r²SCAN gives Ca2Sc4SiSe5 (P2/m) a B0 of 72 GPa.
r²SCAN predicts that BaSr3Mn4O12 (R-3m) has a ρ of 6.05 g/cm3, an energy above the convex hull of competing phases of 71 meV atom⁻¹ and an E_coh of 5.28 eV/atom.
r²SCAN gives magnesium zinc oxide (Mg7ZnO8) (P4/mmm, tetragonal) an ε∞ (r2SCAN) of 3.20.
HSE06 gives Lu4V3IrB16 (Pm) a formation enthalpy of -0.8 eV/atom.
HSE06 gives AgAl2SbTe2 (I-4m2, tetragonal) a theoretical smallest direct gap of 1.39 eV.
HSE06 gives lead chromium oxide (Pb3CrO6) (P-1, triclinic) a magnetic moment per atom of 0.0 μB/atom.
r²SCAN gives TiW2Re intermetallic (Pmma, orthorhombic) a shear modulus of 129 GPa and an elastic modulus of 334 GPa.
Boltzmann equation in the hybrid HSE06 gives delafossite CuRhO2 (temperature: 300) a HSE06-BTE ⟨κl⟩ at 300 K of 110.99 W/(m K), a HSE06-BTE phonon thermal conductivity at 300 K, minimised over all directions of 99.98 W/(m K), a ratio of maximum to minimum directional lattice thermal conductivity at 300 K from the Boltzmann transport equation with HSE06 of 1.17, a phonon ⟨Γ/ω⟩ at 300 K (HSE06, BTE) of 0.34 % and a ratio of coherences' conductivity κC to total lattice thermal conductivity at 300 K (Boltzmann equation, HSE06) of 0.07 %.